| crystal | space group | theory | result |
|---|---|---|---|
| Sr3YCr2O8 | P1 | r2SCAN+U | 4d-projected electron count per Y site in the occupied bands 1.2; mean energy of the filled yttrium 4d states measured from the valence band edge -3.13 eV; 3d-projected electron count per Cr site in the occupied bands 4.0; mean energy of the filled chromium 3d states measured from the valence band edge -3.01 eV; 2p-projected electron count per O site in the occupied bands 5.1; mean energy of the filled oxygen 2p states measured from the valence band edge -2.92 eV |
| Mn3La4Sb8 | I-42m | r2SCAN+rVV10 | 5d-projected electron count per La site in the occupied bands 2.2; 4f-projected electron count per La site in the occupied bands 0.2; barycentre of the filled part of the La 4f band referenced to the Fermi energy -1.92 eV; 3d-projected electron count per Mn site in the occupied bands 5.5; barycentre of the filled part of the Mn 3d band referenced to the Fermi energy -3.95 eV; 5s-projected electron count per Sb site in the occupied bands 1.6 |
| Fe12Ti | I4/mmm | r2SCAN meta-GGA | 3d-projected electron count per Ti site in the occupied bands 2.8; barycentre of the filled part of the Ti 3d band referenced to the Fermi energy -1.89 eV; 3d-projected electron count per Fe site in the occupied bands 6.8; barycentre of the filled part of the Fe 3d band referenced to the Fermi energy -2.56 eV |
| NiGeF6 | P-31c | r2SCAN+U | 3d-projected electron count per Ni site in the occupied bands 8.1; mean energy of the filled nickel 3d states measured from the valence band edge -1.35 eV; 4s-projected electron count per Ge site in the occupied bands 0.5; mean energy of the filled germanium 4s states measured from the valence band edge -7.75 eV; 4p-projected electron count per Ge site in the occupied bands 0.7; mean energy of the filled germanium 4p states measured from the valence band edge -4.87 eV |
| C28H24N6 | P-1 | r2SCAN+rVV10 | 2p-projected electron count per C site in the occupied bands 2.8; mean energy of the filled carbon 2p states measured from the valence band edge -4.97 eV; 1s-projected electron count per H site in the occupied bands 0.7; mean energy of the filled hydrogen 1s states measured from the valence band edge -5.66 eV; 2p-projected electron count per N site in the occupied bands 3.5; mean energy of the filled nitrogen 2p states measured from the valence band edge -4.18 eV |
| Tl2SeO4 | Pnma | r2SCAN meta-GGA | 6s-projected electron count per Tl site in the occupied bands 1.9; mean energy of the filled thallium 6s states measured from the valence band edge -2.38 eV; 6p-projected electron count per Tl site in the occupied bands 0.5; mean energy of the filled thallium 6p states measured from the valence band edge -3.00 eV; 4p-projected electron count per Se site in the occupied bands 1.4; mean energy of the filled selenium 4p states measured from the valence band edge -5.48 eV |
| B-type Dy2O3 | - | r2SCAN meta-GGA | 5d-projected electron count per Dy site in the occupied bands 1.2; mean energy of the filled dysprosium 5d states measured from the valence band edge -2.17 eV; 2p-projected electron count per O site in the occupied bands 4.9; mean energy of the filled oxygen 2p states measured from the valence band edge -1.54 eV |
| Zn6AgCu5 | Cmmm | r2SCAN meta-GGA | 3d-projected electron count per Cu site in the occupied bands 9.8; barycentre of the filled part of the Cu 3d band referenced to the Fermi energy -3.35 eV; 4d-projected electron count per Ag site in the occupied bands 9.8; barycentre of the filled part of the Ag 4d band referenced to the Fermi energy -5.71 eV; 3d-projected electron count per Zn site in the occupied bands 10; barycentre of the filled part of the Zn 3d band referenced to the Fermi energy -7.78 eV |
| ThInLiTe3 | Cmcm | r2SCAN+rVV10 | 5s-projected electron count per Te site in the occupied bands 1.7; mean energy of the filled tellurium 5s states measured from the valence band edge -10.45 eV; 5p-projected electron count per Te site in the occupied bands 4.5; mean energy of the filled tellurium 5p states measured from the valence band edge -2.00 eV |
| Sr2CoInO5 | Cmc21 | r2SCAN+U | 3d-projected electron count per Co site in the occupied bands 6.9; mean energy of the filled cobalt 3d states measured from the valence band edge -4.25 eV; 5s-projected electron count per In site in the occupied bands 0.6; mean energy of the filled indium 5s states measured from the valence band edge -4.47 eV; 5p-projected electron count per In site in the occupied bands 0.7; mean energy of the filled indium 5p states measured from the valence band edge -2.61 eV |
| SnZnCa | P6_3/mmc | r2SCAN meta-GGA | 3d-projected electron count per Zn site in the occupied bands 10; barycentre of the filled part of the Zn 3d band referenced to the Fermi energy -8.01 eV; 5s-projected electron count per Sn site in the occupied bands 1.7; barycentre of the filled part of the Sn 5s band referenced to the Fermi energy -7.91 eV; 5p-projected electron count per Sn site in the occupied bands 4.3; barycentre of the filled part of the Sn 5p band referenced to the Fermi energy -2.45 eV |
| PuCaCs2O6 | Fm-3m | r2SCAN meta-GGA | 2p-projected electron count per O site in the occupied bands 4.7; mean energy of the filled oxygen 2p states measured from the valence band edge -1.63 eV |
| Nb3SnH2 | Ama2 | r2SCAN meta-GGA | 1s-projected electron count per H site in the occupied bands 1.0; barycentre of the filled part of the H 1s band referenced to the Fermi energy -7.46 eV |
| ZnBiCa2O5 | Cmc2_1 | r2SCAN meta-GGA | 6s-projected electron count per Bi site in the occupied bands 1.5; mean energy of the filled bismuth 6s states measured from the valence band edge -9.11 eV; 6p-projected electron count per Bi site in the occupied bands 1.3; mean energy of the filled bismuth 6p states measured from the valence band edge -4.68 eV; 3d-projected electron count per Zn site in the occupied bands 9.9; mean energy of the filled zinc 3d states measured from the valence band edge -5.12 eV |
| La2ScAlO6 | P21/c | r2SCAN meta-GGA | 3p-projected electron count per Al site in the occupied bands 0.6; mean energy of the filled aluminum 3p states measured from the valence band edge -3.33 eV; 2p-projected electron count per O site in the occupied bands 4.9; mean energy of the filled oxygen 2p states measured from the valence band edge -1.80 eV |
| NiMg6 | P-1 | r2SCAN meta-GGA | 3d-projected electron count per Ni site in the occupied bands 9.2; barycentre of the filled part of the Ni 3d band referenced to the Fermi energy -1.64 eV |
| ULa2Ba3As6 | C2/m | r2SCAN+rVV10 | 5p-projected electron count per Ba site in the occupied bands 6.0; mean energy of the filled barium 5p states measured from the valence band edge -12.80 eV; 5d-projected electron count per La site in the occupied bands 1.9; 4f-projected electron count per La site in the occupied bands 0.2; mean energy of the filled lanthanum 4f states measured from the valence band edge -0.76 eV; 6d-projected electron count per U site in the occupied bands 2.9 |
| Sr2Ru7O18 | P-1 | r2SCAN meta-GGA | 4d-projected electron count per Ru site in the occupied bands 5.7; mean energy of the filled ruthenium 4d states measured from the valence band edge -4.19 eV; 2p-projected electron count per O site in the occupied bands 4.8; mean energy of the filled oxygen 2p states measured from the valence band edge -4.35 eV |
| Y4C7 | P2_1/c | r2SCAN meta-GGA | 4d-projected electron count per Y site in the occupied bands 1.7; mean energy of the filled yttrium 4d states measured from the valence band edge -3.01 eV; 2p-projected electron count per C site in the occupied bands 3.2; mean energy of the filled carbon 2p states measured from the valence band edge -3.97 eV |
| AuAg2Mn | Pmm2 | r2SCAN meta-GGA | 3d-projected electron count per Mn site in the occupied bands 5.5; barycentre of the filled part of the Mn 3d band referenced to the Fermi energy -3.49 eV; 4d-projected electron count per Ag site in the occupied bands 9.9; barycentre of the filled part of the Ag 4d band referenced to the Fermi energy -4.89 eV; 5d-projected electron count per Au site in the occupied bands 9.7; barycentre of the filled part of the Au 5d band referenced to the Fermi energy -4.83 eV |
| MoPa2CaO8 | Cmmm | r2SCAN meta-GGA | 2p-projected electron count per O site in the occupied bands 4.7; mean energy of the filled oxygen 2p states measured from the valence band edge -4.36 eV |
| Cs3ICl2 | P-3m1 | r2SCAN+rVV10 | 5p-projected electron count per Cs site in the occupied bands 6.0; mean energy of the filled cesium 5p states measured from the valence band edge -6.86 eV; 5p-projected electron count per I site in the occupied bands 5.7; mean energy of the filled iodine 5p states measured from the valence band edge -0.32 eV; 3p-projected electron count per Cl site in the occupied bands 5.8; mean energy of the filled chlorine 3p states measured from the valence band edge -1.30 eV |
| Nb2RhTe6 | C2/m | r2SCAN+rVV10 | 5p-projected electron count per Te site in the occupied bands 4.1; barycentre of the filled part of the Te 5p band referenced to the Fermi energy -2.93 eV |
| ordered K2Mg0.5Zn0.5Sn | C2/m | r2SCAN meta-GGA | 3p-projected electron count per K site in the occupied bands 6.0; mean energy of the filled potassium 3p states measured from the valence band edge -15.28 eV; 3d-projected electron count per Zn site in the occupied bands 10; mean energy of the filled zinc 3d states measured from the valence band edge -7.11 eV; 5s-projected electron count per Sn site in the occupied bands 1.7; mean energy of the filled tin 5s states measured from the valence band edge -6.53 eV |